Simulation summary

ωB97M-V/SMD//B3LYP-D4 with no outer waters predicts that [Cu(NH3)(OH)(H2O)3]⁺ dissolved in water (square pyramidal, doublet) has an intrinsic atomic orbital charge on Cu of 1.39 e, an intrinsic atomic orbital charge on the ammonia ligand of 0.16 e, a mean intrinsic atomic orbital charge per water ligand of 0.07 e, an intrinsic atomic orbital charge on the hydroxide ligand of -0.76 e, an intrinsic atomic orbital charge on the most positive H of 0.438 e and a spin population on Cu of 0.71.

ωB97M-V/SMD//B3LYP-D4 with no outer waters gives [Cu(C2H7O7P2)(H2O)4]⁺ dissolved in water (octahedral, doublet, ligand bound by 1 alcohol OH and 1 phosphoryl O, protonated at coordinated alcohol O and phosphoryl O ×3; ligand, in any protonation state: 1-hydroxyethane-1,1-diphosphonate) an intrinsic atomic orbital charge on Cu of 1.45 e, an intrinsic atomic orbital charge on the 1-hydroxyethane-1,1-diphosphonate ligand of -0.69 e, a mean intrinsic atomic orbital charge per water ligand of 0.06 e, an intrinsic atomic orbital charge on the most positive H of 0.449 e and a spin population on Cu of 0.79.

ωB97M-V/SMD//B3LYP-D4 with no outer waters gives aqueous [Cu(C3H4N2)(OH)] (linear, singlet, ligand bound by 1 ring N, protonated at ring N; ligand, in any protonation state: imidazole) an intrinsic atomic orbital charge on Cu of 0.67 e, an intrinsic atomic orbital charge on the imidazole ligand of 0.15 e, an intrinsic atomic orbital charge on the hydroxide ligand of -0.82 e and an intrinsic atomic orbital charge on the most positive H of 0.376 e.

ωB97M-V/SMD//B3LYP-D4 with no outer waters predicts that [Cu(S2O3)(H2O)3] (solvent: water) (square pyramidal, doublet, ligand bound by 1 S and 1 sulfuryl O; ligand, in any protonation state: thiosulfate) has an intrinsic atomic orbital charge on Cu of 1.29 e, an intrinsic atomic orbital charge on the S2O3 ligand of -1.51 e, a mean intrinsic atomic orbital charge per water ligand of 0.07 e, an intrinsic atomic orbital charge on the most positive H of 0.442 e and a spin population on Cu of 0.65.

ωB97M-V/SMD//B3LYP-D4 with no outer waters predicts that [CuI(H2O)3] (solvent: water) (distorted tetrahedral, singlet) has an intrinsic atomic orbital charge on Cu of 0.62 e, an intrinsic atomic orbital charge on the I ligand of -0.77 e, a mean intrinsic atomic orbital charge per water ligand of 0.05 e and an intrinsic atomic orbital charge on the most positive H of 0.425 e.

ωB97M-V/SMD//B3LYP-D4 with no outer waters gives [Cu(C6H5O7)(H2O)]²⁻(aq) (roughly tetrahedral, singlet, ligand bound by 1 alcohol OH and 2 carboxyl O, protonated at coordinated alcohol O; ligand, in any protonation state: citrate) an intrinsic atomic orbital charge on Cu of 0.73 e, an intrinsic atomic orbital charge on the citrate ligand of -2.82 e, an intrinsic atomic orbital charge on the water ligand of 0.09 e and an intrinsic atomic orbital charge on the most positive H of 0.436 e.

ωB97M-V/SMD//B3LYP-D4 with no outer waters gives [Cu(SO3)(H2O)]⁻ dissolved in water (linear, singlet, ligand bound by 1 S; ligand, in any protonation state: sulfite) an intrinsic atomic orbital charge on Cu of 0.55 e, an intrinsic atomic orbital charge on the SO3 ligand of -1.64 e, an intrinsic atomic orbital charge on the water ligand of 0.09 e and an intrinsic atomic orbital charge on the most positive H of 0.446 e.

ωB97M-V/SMD//B3LYP-D4 with no outer waters predicts that the aqueous [Cu(C2H8N2)2(H2O)2]²⁺ ion (octahedral, doublet, ligand bound by 4 amine N; ligand, in any protonation state: ethylenediamine) has an intrinsic atomic orbital charge on Cu of 1.30 e, a mean intrinsic atomic orbital charge per ethylenediamine ligand of 0.32 e, a mean intrinsic atomic orbital charge per water ligand of 0.03 e, an intrinsic atomic orbital charge on the most positive H of 0.416 e and a spin population on Cu of 0.67.

ωB97M-V/SMD//B3LYP-D4 with no outer waters gives aqueous [Cu(C2H5O7P2)(OH)(H2O)2]²⁻ (square pyramidal, doublet, ligand bound by 2 phosphoryl O, protonated at alcohol O and phosphoryl O; ligand, in any protonation state: 1-hydroxyethane-1,1-diphosphonate) an intrinsic atomic orbital charge on Cu of 1.40 e, an intrinsic atomic orbital charge on the 1-hydroxyethane-1,1-diphosphonate ligand of -2.63 e, a mean intrinsic atomic orbital charge per water ligand of 0.01 e, an intrinsic atomic orbital charge on the hydroxide ligand of -0.79 e, an intrinsic atomic orbital charge on the most positive H of 0.430 e and a spin population on Cu of 0.74.

ωB97M-V/SMD//B3LYP-D4 with no outer waters gives [Cu(C6H4NO2)(H2O)] (solvent: water) (distorted T-shaped, singlet, ligand bound by 1 carboxyl O and 1 ring N; ligand, in any protonation state: picolinate) (remark: a structure keeps a stray imaginary mode) an intrinsic atomic orbital charge on Cu of 0.73 e, an intrinsic atomic orbital charge on the picolinate ligand of -0.83 e, an intrinsic atomic orbital charge on the water ligand of 0.10 e and an intrinsic atomic orbital charge on the most positive H of 0.442 e.

ωB97M-V/SMD//B3LYP-D4 with no outer waters predicts that aqueous [Cu(C6H5N3)(H2O)5]²⁺ (octahedral, doublet, ligand bound by 1 ring N, protonated at ring N; ligand, in any protonation state: benzotriazole) (remark: a structure keeps a stray imaginary mode) has an intrinsic atomic orbital charge on Cu of 1.45 e, an intrinsic atomic orbital charge on the benzotriazole ligand of 0.18 e, a mean intrinsic atomic orbital charge per water ligand of 0.07 e, an intrinsic atomic orbital charge on the most positive H of 0.442 e and a spin population on Cu of 0.79.

ωB97M-V/SMD//B3LYP-D4 with no outer waters gives [Cu(CN)3]²⁻(aq) (trigonal planar, singlet, ligand bound by 3 C; ligand, in any protonation state: cyanide) an intrinsic atomic orbital charge on Cu of 0.67 e and a mean intrinsic atomic orbital charge per CN ligand of -0.89 e.

ωB97M-V/SMD//B3LYP-D4 with no outer waters gives [Cu(C4H4O4)(H2O)5] (solvent: water) (octahedral, doublet, ligand bound by 1 carboxyl O; ligand, in any protonation state: succinate) an intrinsic atomic orbital charge on Cu of 1.44 e, an intrinsic atomic orbital charge on the succinate ligand of -1.56 e, a mean intrinsic atomic orbital charge per water ligand of 0.02 e, an intrinsic atomic orbital charge on the most positive H of 0.439 e and a spin population on Cu of 0.79.

ωB97M-V/SMD//B3LYP-D4 with no outer waters gives [Cu(C4H5NO4)(H2O)]⁻ dissolved in water (T-shaped, singlet, ligand bound by 1 amine N and 1 carboxyl O; ligand, in any protonation state: L-aspartate) an intrinsic atomic orbital charge on Cu of 0.70 e, an intrinsic atomic orbital charge on the L-aspartate ligand of -1.80 e, an intrinsic atomic orbital charge on the water ligand of 0.10 e and an intrinsic atomic orbital charge on the most positive H of 0.440 e.

ωB97M-V/SMD//B3LYP-D4 with no outer waters gives [Cu(C4H5NO4)(H2O)3] (solvent: water) (octahedral, doublet, ligand bound by 1 amine N and 2 carboxyl O; ligand, in any protonation state: iminodiacetate) an intrinsic atomic orbital charge on Cu of 1.38 e, an intrinsic atomic orbital charge on the iminodiacetate ligand of -1.54 e, a mean intrinsic atomic orbital charge per water ligand of 0.05 e, an intrinsic atomic orbital charge on the most positive H of 0.438 e and a spin population on Cu of 0.72.

ωB97M-V/SMD//B3LYP-D4 with no outer waters gives aqueous [Cu(C4H4NO2)(H2O)] (linear, singlet, ligand bound by 1 amide N; ligand, in any protonation state: succinimidate) an intrinsic atomic orbital charge on Cu of 0.68 e, an intrinsic atomic orbital charge on the succinimidate ligand of -0.79 e, an intrinsic atomic orbital charge on the water ligand of 0.11 e and an intrinsic atomic orbital charge on the most positive H of 0.447 e.

ωB97M-V/SMD//B3LYP-D4 with no outer waters gives the aqueous [Cu(C3H10N2)(H2O)3]²⁺ ion (square pyramidal, doublet, ligand bound by 2 amine N; ligand, in any protonation state: 1,3-diaminopropane) (remark: a structure keeps a stray imaginary mode) an intrinsic atomic orbital charge on Cu of 1.37 e, an intrinsic atomic orbital charge on the 1,3-diaminopropane ligand of 0.4 e, a mean intrinsic atomic orbital charge per water ligand of 0.08 e, an intrinsic atomic orbital charge on the most positive H of 0.440 e and a spin population on Cu of 0.69.